DFT results

At the DFT (LDA) level, MgZn2O3 (Cmc21) shows a cell volume per atom of 11.6 Å³ per atom.
At the WC level, a substitutional germanium impurity at the aluminum site in InAlAsSb (R3m) (1 in 7) shows a density of states within about 0.4 eV of the Fermi energy of 0.140 states/eV per atom.
According to DFT-PBEsol, the (100) surface of monoclinic CoGe (C2/m) (17.0 Å film) has a density of states within about 0.2 eV of the Fermi energy of 0.676 states/eV per atom.
According to PBE+D3(BJ), a 2D sheet of La2C2IBr (Cm) (1 layer) has an enthalpy of formation of -1.14 eV atom⁻¹.